DFT results

## gas-phase dissociative ionization e⁻ + InEt → In + C2H5⁺ + 2 e⁻
ωB97M-V//ωB97X-D3(BJ) results
remark: not checked against measurements
0 K thermochemical limit for the reaction: 9.92 eV

## SrTiO$_{3}$ (perovskite, 4 f.u. cell, 1 Al in place of Ti, 1 F in place of O), lowest-energy configuration found, zero stress, space group P4, pseudocubic axes a ≤ b ≤ c, single-domain response at 0 K and constant strain
PBEsol results
remark: the same calculation in r2SCAN+rVV10 missed its lab check; a very soft mode makes the permittivity uncertain along one axis; the cell is polar, so this may be a frozen ferroelectric's response; omits the quantum motion that keeps real SrTiO3 non-polar
isotropic average of the static dielectric tensor: 123
static ε$_{r}$ (E ∥ a): 150
static relative permittivity along the b axis: 150
static relative permittivity along the c axis: 69.8